First-principles data

Crystal	Case	Method	Remark	Result
2H-WS2 (space group P63/mmc) with Sb replacing 1% of the S atoms (3.7×10²⁰ cm⁻³)	bulk layered crystal, periodic array of neutral dopants, at the undoped r2SCAN+rVV10 lattice, no spin-orbit coupling	TASK on r2SCAN+rVV10 geometries	not checked against measurements	energy of the conduction valley at 0.25 of the way from K to H relative to the band edge in the undoped host 0.022 eV; doping-induced change in the energy of the electron valley at 0.25 along the K→H line above the conduction band edge 0.025 eV
2H-WSe2 (P63/mmc) with Sb on 6.25% of the Se sites (2.0×10²¹ cm⁻³)	bulk layered crystal, periodic array of neutral dopants, at the undoped r2SCAN+rVV10 lattice, no spin-orbit coupling	HSE06 on r2SCAN+rVV10 geometries	not checked against measurements	energy of the conduction valley at 0.25 of the way from K to H relative to the band edge in the undoped host 0.259 eV; doping-induced change in the energy of the electron valley at 0.25 along the K→H line above the conduction band edge 0.061 eV; E_v − E_v,K (undoped host) 0.192 eV
2H-phase WS2 (P63/mmc) with 6.25% substitution of Cl for S (dopant density 2.3×10²¹ cm⁻³)	bulk layered crystal, periodic array of neutral dopants, at the undoped r2SCAN+rVV10 lattice, site symmetry 3m, no spin-orbit coupling	HSE06 on r2SCAN+rVV10 geometries	not checked against measurements; another form is close in energy, and other methods may prefer it	energy of the conduction valley at 0.25 of the way from K to H relative to the band edge in the undoped host 0.125 eV
2H-WSe2 (P63/mmc) with Sb on 2.08% of the Se sites (6.7×10²⁰ cm⁻³)	bulk layered crystal, periodic array of neutral dopants, at the undoped r2SCAN+rVV10 lattice, no spin-orbit coupling	LAK on r2SCAN+rVV10 geometries	not checked against measurements	energy of the conduction valley at 0.25 of the way from K to H relative to the band edge in the undoped host 0.262 eV; doping-induced change in the energy of the electron valley at 0.25 along the K→H line above the conduction band edge 0.020 eV; E_v − E_v,K (undoped host) 0.222 eV; Δ(E_VBM − E_K) of the valence valley at K on doping -0.084 eV